[r2SCAN+rVV10] Zn single atom on freestanding 1H-MoS2 (monolayer) with a 21.8° tilt grain boundary of 5-7 dislocation cores and Mo-Mo bonds, where it lands, in a periodic sheet of 120 atoms (remark: the cell has a second, opposite boundary): highest filled level relative to the vacuum (on the atom's side) = -5.41 eV, lowest empty level relative to the vacuum (on the atom's side) = -5.22 eV
[B3LYP-D4/C-PCM with 12 explicit outer waters] [VOF2(H2O)3]⁺(aq), octahedral, singlet: mean bond length from V to F = 1.788 Å, mean bond length from V to oxo = 1.565 Å, mean bond length from V to water = 2.093 Å, number of hydrogen bonds donated to the outer waters = 6, number of hydrogen bonds accepted from the outer waters = 1
[HSE06 on r2SCAN geometries] InGaZnO4 in a low-density amorphous state at 4.75 g/cm³, O atom (bonded to 2 In, 1 Ga and 1 Zn at 1.88 to 2.36 Å), defect-free, quenched sample 1 (remark: such values missed their lab check; a learned potential made the glass): quadrupole coupling C_Q of ¹⁷O = 4.39 MHz
[B2GP-PLYP-D3(BJ)//ωB97X-D3(BJ)] gas-phase dissociative electron attachment e⁻ + MoO2(Me-amd) → MoO2 + Me-amd⁻, Me-amd: N,N'-dimethylacetamidinato (remark: not checked against measurements): thermochemical threshold energy at 0 K = 3.52 eV
[PBEsol on r2SCAN+rVV10 geometries] anatase TiO2 supercell of 8 formula units with 2 Y substituting for Ti and 2 Cl for O, lowest arrangement found, stress-free, space group P-1, the ideal anatase cell's axes a ≤ b (remark: not checked against measurements; functionals give different forms of the anatase cell): mean Born effective charge of O along a = -3.00 e, mean Born effective charge of O along b = -2.43 e, mean Born effective charge of O along c = -2.48 e, mean Born effective charge of Cl along a = -0.83 e, mean Born effective charge of Cl along b = -1.80 e, mean Born effective charge of Cl along c = -1.20 e
[r2SCAN+rVV10] OH-covered SiO2 (101) surface (α-cristobalite model) with 4.9 (Si-O)3Si-OH groups per nm², etch step (*O)3Si(OH) + HF(g) + HF(g) → (*O)2SiF(OH) + *OH + HF(g) (HF breaking the Si-O back bond, with a second HF as the proton's relay), 1.63 nm² cell (remark: this method missed its lab check on barriers): activation barrier (from the adsorbed state) = 1.39 eV, transition-state energy (relative to the separated reactants) = 0.02 eV, reverse barrier (from the adsorbed products) = 0.69 eV
[r2SCAN+rVV10] one Li atom on a perfect InSe monolayer without a substrate (remark: not checked against measurements): barrier to pass through the sheet from where it lands = 1.16 eV
[r2SCAN-D4//ωB97X-D3(BJ)] gaseous Sr(C5Me5), name: (pentamethylcyclopentadienyl)strontium (remark: not checked against measurements): vertical ionization energy = 4.67 eV, adiabatic ionization energy = 4.61 eV, vertical electron affinity = 0.59 eV, adiabatic electron affinity = 0.67 eV, anion vertical detachment energy = 0.69 eV
[scalar-relativistic LDA] an isolated pair of neutral La and Au atoms, lowest electronic state found, relative to the separate atoms (remark: not checked against measurements): interaction energy (0.9 Å apart) = 545.1 eV, interaction energy (1 Å apart) = 336.3 eV, interaction energy (1.1 Å apart) = 208.4 eV, interaction energy (1.2 Å apart) = 130.2 eV, interaction energy (1.3 Å apart) = 81.70 eV, interaction energy (1.4 Å apart) = 51.13 eV
[LAK on r2SCAN geometries] a-Ga2O3, H atom (of a hydroxyl; nearest O at 0.968 and 2.30 Å; its O has Ga at 1.88 Å (which has 5 O), Ga at 2.08 Å (6 O)) at interstitial H (charge -1; as a hydroxyl; nearest metals Ga at 2.4 Å, Ga at 2.4 Å, Ga at 2.8 Å, Ga at 3.2 Å and Ga at 3.4 Å) (remark: such values missed their lab check, which had only other elements; a learned potential made the glass; metals trap two of the electrons, and in HSE06 such forms are almost never as stable as charge +1; includes a lasting rearrangement of the glass): quadrupole coupling C_Q of ²H = 0.291 MHz, field-gradient asymmetry η = 0.09
[r2SCAN ΔSCF] C-type Sc2O3, vacancy–vacancy complex (VO–VO), charge 0, atom: Sc with 4 O at 2.12 Å, 2.1 Å from the defect (remark: such values missed their lab check, which had only other elements): core-level Sc 2p binding-energy shift (relative to the same site in the perfect crystal) = -1.65 eV, core-level Sc 2p binding-energy shift (relative to the mean over Sc's sites in the perfect crystal) = -1.67 eV, initial-state part of the Sc 2p shift (relative to the same site in the perfect crystal) = -0.29 eV, final-state (screening) part of the Sc 2p shift (relative to the same site in the perfect crystal) = -1.36 eV
[optB88-vdW//rev-vdW-DF2] Sc(Me-amd)3 adsorbed on Al/Sc-terminated Al3Sc(111), Me-amd: N,N'-dimethylacetamidinate (remark: the same calculation in rev-vdW-DF2 missed its lab check): adsorption energy (negative if bound) = -2.80 eV, formation energy (against Sc(s), CH4(g), NH3(g) and H2(g)) = 6.69 eV